First-principles data

Task: estimate the DFT (r2SCAN) result for Rb2HSeI (space group P21/m).
Answer: formation energy -1.2 eV per atom

Task: estimate the r²SCAN+D4 result for Ba3Mg2Zn (space group #123).
Answer: density of states within about 0.2 eV of the Fermi level 0.834 states/eV per atom

Task: estimate the DFT (PBEsol) result for chalcopyrite MgSiN2 (+2% equibiaxial strain in (001)).
Answer: volume 11 Å³ per atom

Q: What does DFT (LDA) give for Hf2S2SeTe (space group #156)?
A: The calculated band gap is 0.0 eV.

Q: What does AM05 give for Pb4SSeTe2 (space group R3m)?
A: The hole mass (harmonic mean over directions) is 0.818 m_e.

Q: What does WC give for tetragonal BaO2?
A: The calculated band gap is 2.1 eV.

Task: estimate the DFT (r2SCAN) result for SnFe3Ge2 (space group #191) (uniaxial [11-20] strain of -1.5%, laterally clamped).
Answer: mean distance to the nearest neighbour 2.518 Å, shortest distance from Fe to its first shell of neighbours 2.510 Å and longest distance from Fe to its first shell of neighbours 2.586 Å

Q: What does N12 give for Li2Pd3Zn (space group #123)?
A: The volume is 13 Å³ per atom.

Task: estimate the DFT (r2SCAN) result for SnPbSi (space group #164) (at the lattice parameters of SnGeSi).
Answer: mean distance to the nearest neighbour 2.512 Å and mean distance from the Pb site to its 4 nearest neighbours 2.638 Å

Q: What does MACE-MPA-0 (machine-learned potential) give for VFe2Ni (space group #166) (remark: doubtful: the cell is unstable against strain in DFT)?
A: The elastic constant C11 is 255.4 GPa, the elastic constant C12 is 160.1 GPa, the elastic constant C13 is 95.19 GPa, the elastic constant C33 is 288.3 GPa and the elastic constant C44 is -25.51 GPa.

Task: estimate the DFT (r2SCAN) result for HfAlSi (space group #189).
Answer: phonon-limited resistivity at 300 K 58 μΩ cm

Task: estimate the r²SCAN-L result for TiAu4 (space group #87) (uniaxial strain ε = -0.75% along [100]).
Answer: volume 17 Å³ per atom

Q: What does DFT (LDA) give for AgCd2GaSe4 (space group #121)?
A: The calculated band gap is 0.4 eV.
Experimentally, AgCd2GaSe4 (phase not stated) has a band gap of 1.7 eV (293 K, approximate value).

Q: What does PET-MAD-S 1.6 (machine-learned potential) give for BaGaAlS4 (space group #125)?
A: The shear modulus (Hill average) is 19.62 GPa, the Young's modulus (Hill average) is 49.36 GPa, the elastic constant C11 is 57.87 GPa, the elastic constant C12 is 18.12 GPa, the elastic constant C13 is 15.97 GPa and the elastic constant C33 is 96.59 GPa.

Q: What does PBEsol+D3 give for Ba2Al4Si3Ge (space group #115)?
A: The formation energy is -0.3 eV per atom.

Q: What does DFT (r2SCAN) give for Ta2ZrSi3C6 (space group #156)?
A: The formation energy is -0.1 eV per atom.

Task: estimate the DD-r²SCANH result for K2AcLaSe4 (space group #10) (at the lattice parameters of K2AcLaS4).
Answer: calculated smallest direct gap 3.623 eV

Q: What does DFT (PBEsol) give for Sc3Ni2Hg (space group P4/mmm)?
A: The bulk modulus is 106 GPa.

Q: What does MN12-SX give for In2Ge2O7 (space group Fd-3m)?
A: The calculated smallest direct gap is 2.246 eV.
In experiments on In2Ge2O7 (C2/m), the band gap is 4.43 eV.

Task: estimate the MACE-MPA-0+D3(BJ) (machine-learned potential) result for Ba4SnGeSeS7 (space group #1).
Answer: volume 29 Å³ per atom

Task: estimate the PET-OMAD-S (machine-learned potential) result for CdZn4S3Te2 (space group #160) (-1.5% equibiaxial strain in (11-20)).
Answer: energy relative to the unstrained cell 3.392 meV/atom and mean in-plane stress, positive in tension -1.530 GPa

Q: What does DFT (r2SCAN) give for YPd (space group #63) (uniaxial strain ε = -1.2% along [010])?
A: The lattice constant a is 3.737 Å, the lattice constant b is 10.33 Å, the lattice constant c is 4.603 Å, the density is 7.298 g/cm³, the mean distance to the nearest neighbour is 2.871 Å and the shortest distance from Pd to its first shell of neighbours is 2.871 Å.

Task: estimate the rev-vdW-DF2 result for LiAg2Si (space group Fm-3m) (remark: without LO-TO splitting).
Answer: highest zone-center phonon 335 cm⁻¹

Q: What does SevenNet-0 (machine-learned potential) give for Pd9Al2Cd (space group #164) (remark: without LO-TO splitting)?
A: The highest zone-center phonon is 201 cm⁻¹.